Computed values

compound	method	remark	Zr-N distance to the leaving ligand in the reactant [Å]	total Wiberg-Mayer bond order to the leaving ligand	relaxed force constant of the bond that breaks [N/m]	Bader charge on the leaving ligand in the reactant [e]	electronic dissociation energy to unrelaxed fragments [kJ/mol]
gas-phase reaction Zr(NMe2) → Zr + NMe2	PBE0-D3(BJ)	a ground state's spin is unsure	1.971	1.24	341	-0.53	351
gas-phase reaction Zr(NEt2)4 → Zr(NEt2)3 + NEt2	PBE0-D3(BJ)	-	2.067	0.92	264	-0.61	398
gas-phase reaction Zr(NMe2)3(OSiH3) → Zr(NMe2)2(OSiH3) + NMe2	PBE0-D3(BJ)	-	2.036	0.98	290	-0.57	394
gas-phase reaction ZrCl3(NHMe) → ZrCl3 + NHMe	PBE0-D3(BJ)	-	1.978	1.17	355	-0.47	416
gas-phase reaction Zr(NH2)4 → Zr(NH2)3 + NH2	PBE0-D3(BJ)	-	2.047	1.02	282	-0.62	441
gas-phase reaction Zr(NMe2)3(NEt2) → Zr(NMe2)2(NEt2) + NMe2	PBE0-D3(BJ)	-	2.058	0.92	265	-0.60	385
gas-phase reaction ZrCp2(NEtMe)2 → ZrCp2(NEtMe) + NEtMe	PBE0-D3(BJ)	-	2.089	0.92	233	-0.58	339